[r²SCAN] triclinic Mg10Zn2Sc (space group P1, #1), close pair: shortest distance between the two Zn atoms = 2.677 Å
[GGA-PBEsol] rhombohedral La2RuSi (space group R3m, #160): formation energy = -0.50 eV per atom
[HSE12s] tetragonal PdAu2In (space group I-4m2, #119): density of states within about 0.4 eV of the Fermi level = 0.268 states/eV per atom
[MACE-MPA-0 (machine-learned potential)] triclinic Y2Sc4As3Te3 (space group P-1, #2): transverse speed of sound in a polycrystal = 2.811 km/s, elastic Debye temperature = 319.9 K
[HISS] hexagonal CaPd4Al6 (space group P-6m2, #187), neutral Al(i), 33-atom cell: density of states within about 0.4 eV of the Fermi level = 0.253 states/eV per atom
[MS-PBEl] Ni3AuC (space group Pm-3m), Ga substituting for Au, 1 in 8: density of states within about 0.4 eV of the Fermi level = 0.834 states/eV per atom, spin polarisation near the Fermi level = -8.71 %, largest spin moment on one atom = 0.146 μB
[r²SCAN] tetragonal VNi8 (space group I4/mmm, #139), (110) surface plane, 10.4 Å film: density of states within about 0.2 eV of the Fermi level = 0.922 states/eV per atom, spin polarisation near the Fermi level = -57.79 %, largest spin moment on one atom = 0.545 μB
[HSE] monoclinic Rb2ThCl2I4 (space group C2/m, #12), neutral O(i), 36-atom cell: computed widest gap near the Fermi level = 3.440 eV, computed gap between filled and empty levels = 3.440 eV